wurtzite GaN in P63mc, Fe on Ga's site, charge -1, spin 2, about Cs symmetry, nucleus: Ga with 4 N at 1.91 to 1.97 Å, 3.18 Å from the atom with the most spin, mean of 2 alike
functional: PBEsol on HSE06 geometries
remark: not a gapped ground state in this method
⁶⁹Ga quadrupole coupling constant: -12.2 MHz
local spin population from Voronoi analysis: 0.007 electrons